formula  symmetry  system  theory  remark  result
gas-phase electron-impact dissociative ionization e + GeO(OH) → GeO⁺ + OH + 2e  -  -  CCSD(T)//ωB97X-D3(BJ)  not checked against measurements  thermochemical threshold energy at 0 K 12.60 eV
fluorine–chromium neutral-atom pair in isolation  -  energies in the center-of-mass system, collision at zero impact parameter, lowest state found  scalar-relativistic PBE0  not checked against measurements  distance of closest approach (at 1000 eV) 0.3867 Å; distance of closest approach (at 3000 eV) 0.2395 Å
an N dangling bond (backed by two Si) near the interface of nitrided SiO2 on Si0.75Ge0.25(110) strained to Si  -  0.2 Å into the Si0.75Ge0.25 from interface 2  HSE06 hybrid DFT  one site in one model; the defect moves or rebonds away from this site; this method failed its lab check on Si and SiC  transition level above valence band of Si0.75Ge0.25 (+1/0) 0.35 eV; transition level below conduction band of Si0.75Ge0.25 (+1/0) 0.54 eV; transition level above valence band of amorphous SiO2 (+1/0) 4.25 eV; transition level below conduction band of amorphous SiO2 (+1/0) 3.22 eV
Al,Ti-codoped t-Hf0.5Zr0.5O2 (P42/nmc) with 12.5% Al and 6.25% Ti on the cation sublattice and 3.12% of O sites vacant for charge compensation  -  0 GPa, Hf13Zr13Al4Ti2O62 quasirandom supercell, single configuration  DFT (PBEsol)  the same calculation in r2SCAN+rVV10 missed its lab check; a more distorted form of the stress-free polar phase is lower  energy relative to the polar Pca21 phase -41.0 meV per formula unit
amorphous Ga-Zn-O with Ga:Zn = 2:1  -  O atom (neighbours Zn at 1.93 Å (which has 4 O), Ga at 1.96 Å (4 O), Zn at 2.04 Å (4 O), Zn at 2.19 Å (5 O); 3.26 Å from the defect) at an O vacancy (charge +1; the missing O was bonded to 1 Ga and 2 Zn; nearest metals Zn at 1.5 Å, Ga at 2.0 Å, Zn at 2.8 Å, Ga at 3.0 Å and Zn at 3.1 Å)  r2SCAN meta-GGA  not checked against measurements; a learned potential made the glass; this form is never the stable one in HSE06  isotropic ¹⁷O hyperfine coupling -33.3 MHz; principal ¹⁷O hyperfine value (smallest in size) -22.1 MHz; principal ¹⁷O hyperfine value (middle in size) -22.1 MHz; principal ¹⁷O hyperfine value (largest in size) -55.7 MHz
formation of Ti(N(CH3)2)2Cl* and AlCl3* from Ti(N(CH3)2)2Cl2* and AlCl2* on the Al termination of Al3Ti(110)  -  -  rev-vdW-DF2  -  Ti-Cl distance in the transition state (breaking bond) 3.46 Å; Cl-Al distance in the transition state (forming bond) 2.37 Å; magnitude of the transition state's imaginary frequency (rigid slab) 60 cm-1; net Bader charge on the adsorbate in the transition state -2.23 e; zero-point correction to the forward barrier -0.02 eV
gaseous triplet CuH(NH2)Cp  -  -  ωB97X-D3(BJ)  a species has a lower, rearranged form; a species is a high-lying triplet, not what would really form  dipole moment 2.57 D
a 4-atom W cluster on bare α-Al2O3(0001)  -  unreacted with the surface  r2SCAN+rVV10  this method missed its lab check; the flat form isn't level  energy of the heaped or upright form less the flat-lying form -0.37 eV
InP  F-43m  P vacancy at the intrinsic stacking fault on (111), charge +1  HSE06 on r2SCAN geometries (VASP)  not checked against measurements; the reference site may not be converged; a lower structure may be missing; uncertain by about 0.005 eV from the potential step across the fault  segregation energy (on the site nearest the fault plane, negative if bound, from the side of the polar fault on which the guest's energy is lower) -0.099 eV
pristine surface of amorphous InGaZnO4  -  In atom (bonded to 3 Cl, and to 2 O of the surface) of intact adsorbed InCl3, adsorbed at an areal density of 0.86/nm²  r2SCAN ΔSCF on r2SCAN+rVV10 geometries  its lab check passed, but had no case like this; one small patch, and a learned potential made the glass  core-level In 3d5/2 binding-energy shift (relative to the substrate's own line) 0.83 eV; initial-state part of the In 3d5/2 shift (relative to the substrate's own line) 0.72 eV; final-state (screening) part of the In 3d5/2 shift (relative to the substrate's own line) 0.11 eV
gas-phase dissociative ionization e⁻ + InMe(SiMe3) → InMe + SiMe3⁺ + 2 e⁻  -  -  r2SCAN-D4//ωB97X-D3(BJ)  not checked against measurements  thermochemical threshold energy at 0 K 7.39 eV
the reaction CH2CH2OH* → CHCH2OH* + H* on Co(0001)  -  -  harmonic transition-state theory on optB88-vdW//rev-vdW-DF2  the same calculation in rev-vdW-DF2 missed its lab check on barriers  log10 of the forward rate constant in s⁻¹ (200 °C) 9.2; log10 of the forward rate constant in s⁻¹ (300 °C) 9.9; log10 of the forward rate constant in s⁻¹ (400 °C) 10.4; log10 of the backward rate constant in s⁻¹ (300 °C, per site at unit coverages) 7.8
Au_1 on Cu(100)  -  -  r2SCAN+rVV10  this method missed its lab check on metal adatoms  adsorption energy from the free atom (negative if bound) -3.777 eV
V_O with NH added, near the amorphous HfO2/amorphous In2O3 interface  -  1.0 Å deep in a-HfO2, measured from interface 1  HISS  one site in one model; not checked against measurements  binding energy (positive if bound) relative to a free NH radical (charge 0 before and after) 5.41 eV
clean Ru(0001) surface  -  reaction HfCp2Cl2 → C10H9Cl2Hf* + H* (by C-H scission; HfCp2Cl2 = dichlorobis(cyclopentadienyl)hafnium) at a full inhibitor layer of bis(dimethylamino)dimethylsilane (bound by SiMe2(NMe2)2 → SiC6H17N2* + ½ H2; 1.9 per nm²), 1.57 nm² supercell  r2SCAN+rVV10  an unconfirmed saddle; the inhibitors move aside, over an unknown barrier  reacting C-H distance at the transition state 1.52 Å; reacting H-Ru distance at the transition state 1.63 Å; reacting C-Ru distance at the transition state 2.09 Å
nitrogen–sodium neutral-atom pair in isolation  -  state: lowest found, energy reference: free atoms  scalar-relativistic MP2  not checked against measurements; less sure, as one determinant describes the pair poorly  interaction energy (2 Å apart) -0.383 eV
Sc3P2  Pnma  after r2SCAN structural relaxation, unit cell with b < a < c  r2SCAN + Boltzmann transport with a constant mean free path  not checked against measurements  transverse orbital magnetoresistance Δρ/ρ (averaged over three axes, with field times mean free path at 100 T nm) 1.3 %; transverse orbital magnetoresistance Δρ/ρ (averaged over three axes, with field times mean free path at 1000 T nm) 45 %; longitudinal orbital magnetoresistance Δρ/ρ (averaged over three axes, with field times mean free path at 100 T nm) 0.52 %; longitudinal orbital magnetoresistance Δρ/ρ (averaged over three axes, with field times mean free path at 1000 T nm) 16 %
sodium–titanium neutral-atom pair in isolation  -  lowest electronic state found, interaction energy divided by the bare nuclear Coulomb repulsion  scalar-relativistic r2SCAN  not checked against measurements; r2SCAN's free Ti atom has a configuration that isn't the lowest in CCSD(T)  screening function (2.2 Å apart) 0.000209; screening function (2.4 Å apart) -9.14e-05; screening function (2.6 Å apart) -0.000302
α-cristobalite SiO2(101) slab with single (Q3) silanols at a coverage of 4.9 nm⁻²  -  surface O atom (bonded to H and Si, and to Si of the adsorbate; donating an H bond to O; level with the adsorbate-free surface's top heavy atom) beside intact adsorbed SiF2, adsorbed at an areal density of 0.61/nm²  PBEsol ΔSCF on r2SCAN+rVV10 geometries  its lab check passed, but had no case like this; at best metastable, as a reacted form is lower  core-level O 1s binding energy (from the vacuum level of the adsorbate-free surface, calibrated to one measured line) 539.44 eV; core-level O 1s binding-energy shift (relative to the substrate's own line) 1.50 eV
the transition state of the gas-phase reaction SiCl(CH3)3 + Si(NH2)(OSiH3)3 → Si(CH3)3(NHSi(OSiH3)3) + HCl  -  singlet path, step 1 of 2; second reactant: a molecular model of an amino group on oxide; surface modeled: silicon oxynitride  ωB97X-D3(BJ)  -  H-Cl distance (bond that the reaction forms) 2.48 Å; H-Cl Mayer bond order (bond that the reaction forms) 0.00
molecular H2 at an interstitial site in a-In-Ga-O (In:Ga atomic ratio 1:1)  -  mean over positions adjacent to cavities, electron chemical potential at the CBM, measured from H2 gas  HSE06 hybrid DFT  a learned potential made the glass; not checked against measurements  formation energy (charge 0, where H2 stays whole) 0.29 eV
MoO2Cl2* + H* → MoO2Cl* + HCl* over Mo(110) at an H precoverage of 5.3 per nm²  -  surface cell area 1.12 nm²  harmonic transition-state theory on optB88-vdW//rev-vdW-DF2  the same calculation in rev-vdW-DF2 missed its lab check on clean surfaces' barriers; it may split as it lands; only an estimate, as no saddle converged; may be too fast, as any rise to the separated fragments isn't counted  log10 of the forward rate constant in s⁻¹ (200 °C, per site at unit coverages) -16.2; log10 of the forward rate constant in s⁻¹ (300 °C, per site at unit coverages) -10.7; log10 of the forward rate constant in s⁻¹ (400 °C, per site at unit coverages) -6.8
NH2- and H-passivated Si(100)-2×1 (one of each per dimer, NH2 lining one side of the row and H the other)  -  C atom (in C5H8O2; bonded to 3 H and C; one of 2 alike) of reacted acetylacetone (enol) (inserted into a surface Si-Si bond), adsorbed at an areal density of 0.85/nm²  PBEsol ΔSCF on r2SCAN+rVV10 geometries  other products may be lower  core-level C 1s binding energy (from the vacuum level of the adsorbate-free surface, calibrated to one measured line) 289.38 eV
otherwise H-terminated Ge(110)  -  cell's unreacted Ge-H bonds (9, held in place) around the step SiH3CH3(g) → SiH2CH3* + H* (at two bonded surface atoms (bare Ge and bare Ge)), cell area 1.4 nm²  PBEsol Born charges  not checked against measurements; the product may have lower forms; rough, from few k-points  summed infrared intensity of their stretches (after the step, field normal to the surface) 116 km/mol